First-principles data

[rev-vdW-DF2] Bi4TeSe3S2 [Cm]: mixing enthalpy with respect to C2/m Bi₂Te₂S and C2/m Bi₂Se₂S = 2.622 meV/atom
[rev-vdW-DF2] Bi₂TeSeS [C2/m, monoclinic]: mixing enthalpy with respect to C2/m Bi₂Te₂S and C2/m Bi₂Se₂S = 2.567 meV/atom
[rev-vdW-DF2] Bi₄Te₃SeS₂ [Cm, monoclinic]: mixing enthalpy with respect to C2/m Bi₂Te₂S and C2/m Bi₂Se₂S = 3.064 meV/atom